crystal	case	theory	mean length of its F-Al bonds to the surface before the kick [angstrom]	net Bader charge of the kicked fluorine atom prior to recoil [e]	average net atomic charge (Bader) per Al atom bonded to it before the recoil is applied [e]
initially clean Al(110) with 26.7 F atoms added per nm²	recoil ejection of F from the surface, topmost F, bonded to 2 Al atoms of the slab, initial velocity along the outward normal, 0.90 nm² supercell, T = 0 K	r²SCAN	1.82	-0.87	2.56